Computed values

Compound & Symmetry & Method & Result & experiment \\
\hline
SmRhO$_{3}$ & No. 62 & r²SCAN & calculated density 8.44 g/cm^3; E$_{compound}$ − E$_{competing}$ phases -64 meV atom⁻¹ & - \\
TaWSi & No. 189 & r²SCAN & calculated density 14.25 g/cm^3; crystal binding energy relative to isolated atoms 7.31 eV/atom; total density of states (TDOS) at E$_{F}$ 0.284 per eV per atom & - \\
BaNdO(BO$_{3}$) & No. 6 & r²SCAN & calculated density 5.53 g/cm^3 & - \\
BiThTe & No. 139 & GGA-PBEsol & calculated density 10.47 g/cm^3; total density of states (TDOS) at E$_{F}$ 0.53 per eV per atom & - \\
Sr$_{2}$C$_{2}$I & No. 12 & r²SCAN & calculated density 4.22 g/cm^3; crystal binding energy relative to isolated atoms 4.77 eV/atom; total density of states (TDOS) at E$_{F}$ 0.193 per eV per atom & - \\
NaCl-type TlBr & - & r2SCAN+rVV10 & calculated density 6.56 g/cm^3; E$_{compound}$ − E$_{competing}$ phases 33 meV atom⁻¹; crystal binding energy relative to isolated atoms 2.84 eV/atom & TlBr (CsCl type, Pm-3m): cohesive energy 111.5 kcal/mol; TlBr (Pm-3m): density 7.45 g/cm³ (298 K) \\
Hg$_{3}$Te$_{2}$F$_{2}$ & No. 199 & r2SCAN+rVV10 & calculated density 8.40 g/cm^3; E$_{compound}$ − E$_{competing}$ phases 61 meV atom⁻¹; crystal binding energy relative to isolated atoms 2.11 eV/atom & - \\
Ba2MgAl3 & R-3m & r²SCAN & calculated density 3.84 g/cm^3; E$_{compound}$ − E$_{competing}$ phases 62 meV atom⁻¹; crystal binding energy relative to isolated atoms 2.95 eV/atom; total density of states (TDOS) at E$_{F}$ 0.61 per eV per atom & - \\
Sr$_{2}$Y$_{5}$As$_{5}$ & No. 166 & r2SCAN+rVV10 & calculated density 4.78 g/cm^3; E$_{compound}$ − E$_{competing}$ phases 246 meV atom⁻¹; crystal binding energy relative to isolated atoms 4.69 eV/atom; total density of states (TDOS) at E$_{F}$ 0.44 per eV per atom & - \\
NaBP2O7 & Pcca & r²SCAN & calculated density 2.22 g/cm^3; E$_{compound}$ − E$_{competing}$ phases 36 meV atom⁻¹; crystal binding energy relative to isolated atoms 5.49 eV/atom & - \\
K$_{2}$VO$_{2}$F$_{3}$ & No. 62 & r2SCAN+rVV10 & calculated density 3.19 g/cm^3; E$_{compound}$ − E$_{competing}$ phases -51 meV atom⁻¹; crystal binding energy relative to isolated atoms 4.85 eV/atom & - \\
SrBiO2I & Cmcm & r²SCAN & calculated density 6.48 g/cm^3; E$_{compound}$ − E$_{competing}$ phases -95 meV atom⁻¹; crystal binding energy relative to isolated atoms 4.22 eV/atom & - \\
SrEuTi$_{2}$O$_{5}$ & No. 123 & r²SCAN & calculated density 6.00 g/cm^3; E$_{compound}$ − E$_{competing}$ phases 38 meV atom⁻¹; crystal binding energy relative to isolated atoms 6.27 eV/atom; total density of states (TDOS) at E$_{F}$ 0.31 per eV per atom & - \\
LiTaH4 & I41/amd & r²SCAN & calculated density 7.18 g/cm^3; crystal binding energy relative to isolated atoms 3.42 eV/atom; total density of states (TDOS) at E$_{F}$ 0.142 per eV per atom & - \\
rock-salt LiBr & Fm-3m & r²SCAN & calculated density 3.50 g/cm^3; crystal binding energy relative to isolated atoms 3.19 eV/atom & density 3.464 g/cm³ (298 K, given as specific gravity), cohesive energy 3.1 eV per atom (rock salt) \\
CoBe$_{3}$ & No. 194 & r²SCAN & calculated density 4.37 g/cm^3; E$_{compound}$ − E$_{competing}$ phases 39 meV atom⁻¹; crystal binding energy relative to isolated atoms 4.22 eV/atom; total density of states (TDOS) at E$_{F}$ 0.41 per eV per atom & - \\
Sc2Mo3O12 & Pbcn & r²SCAN & calculated density 3.06 g/cm^3; E$_{compound}$ − E$_{competing}$ phases -67 meV atom⁻¹; crystal binding energy relative to isolated atoms 6.14 eV/atom & - \\
ThTe & No. 225 & r²SCAN & calculated density 9.46 g/cm^3; E$_{compound}$ − E$_{competing}$ phases 75 meV atom⁻¹; crystal binding energy relative to isolated atoms 5.27 eV/atom; total density of states (TDOS) at E$_{F}$ 0.81 per eV per atom & ThTe (CsCl type, Pm-3m): density 10.61 g/cm³ (X-ray density) \\
KAu$_{2}$Bi & No. 129 & r2SCAN+rVV10 & calculated density 9.49 g/cm^3; E$_{compound}$ − E$_{competing}$ phases 88 meV atom⁻¹; crystal binding energy relative to isolated atoms 2.97 eV/atom & - \\
BaP3 & P21/c & r2SCAN+rVV10 & calculated density 3.83 g/cm^3; E$_{compound}$ − E$_{competing}$ phases 12 meV atom⁻¹; crystal binding energy relative to isolated atoms 4.05 eV/atom & - \\
InSbBr$_{6}$ & No. 5 & optB86b-vdW & calculated density 4.57 g/cm^3; E$_{compound}$ − E$_{competing}$ phases 5 meV atom⁻¹ & - \\
Li4(BH4)Cl3 & P31c & r²SCAN & calculated density 1.46 g/cm^3; E$_{compound}$ − E$_{competing}$ phases 13 meV atom⁻¹; crystal binding energy relative to isolated atoms 3.35 eV/atom & - \\
Ca$_{3}$Ga$_{4}$Ge & No. 140 & r²SCAN & calculated density 4.24 g/cm^3; E$_{compound}$ − E$_{competing}$ phases 226 meV atom⁻¹; crystal binding energy relative to isolated atoms 3.11 eV/atom; total density of states (TDOS) at E$_{F}$ 0.50 per eV per atom & - \\
Ar$_{2}$BiScF$_{6}$ & No. 225 & r²SCAN & calculated density 4.56 g/cm^3; E$_{compound}$ − E$_{competing}$ phases 86 meV atom⁻¹; crystal binding energy relative to isolated atoms 3.83 eV/atom & - \\
Lu$_{3}$In & No. 194 & r²SCAN & calculated density 10.05 g/cm^3; E$_{compound}$ − E$_{competing}$ phases 9 meV atom⁻¹; crystal binding energy relative to isolated atoms 4.15 eV/atom; total density of states (TDOS) at E$_{F}$ 0.78 per eV per atom & - \\
Zn$_{2}$(NH$_{2}$)Cl$_{3}$ & No. 5 & r2SCAN+rVV10 & calculated density 3.14 g/cm^3; crystal binding energy relative to isolated atoms 3.13 eV/atom & - \\
CaHg$_{2}$ & No. 191 & r²SCAN & calculated density 9.69 g/cm^3; E$_{compound}$ − E$_{competing}$ phases -34 meV atom⁻¹; crystal binding energy relative to isolated atoms 1.53 eV/atom; total density of states (TDOS) at E$_{F}$ 0.43 per eV per atom & - \\
Ba$_{2}$NH & No. 164 & r2SCAN+rVV10 & calculated density 5.35 g/cm^3; E$_{compound}$ − E$_{competing}$ phases -40 meV atom⁻¹; crystal binding energy relative to isolated atoms 3.63 eV/atom & - \\
Cd$_{3}$PoSe$_{2}$ & No. 44 & r²SCAN & calculated density 6.14 g/cm^3; E$_{compound}$ − E$_{competing}$ phases 19 meV atom⁻¹; crystal binding energy relative to isolated atoms 2.35 eV/atom & - \\
SiSe$_{2}$ & No. 122 & r²SCAN & calculated density 3.89 g/cm^3; E$_{compound}$ − E$_{competing}$ phases 17 meV atom⁻¹; crystal binding energy relative to isolated atoms 3.75 eV/atom & SiSe2 (phase not stated): density 3.665 g/cm³, cohesive energy 3.61 eV per atom (heats of formation) \\
TlCa$_{2}$SbTe$_{4}$ & No. 65 & LDA & calculated density 6.19 g/cm^3 & - \\
LiLu$_{2}$Al$_{3}$C$_{4}$ & No. 6 & r2SCAN+rVV10 & calculated density 6.72 g/cm^3; crystal binding energy relative to isolated atoms 5.76 eV/atom & - \\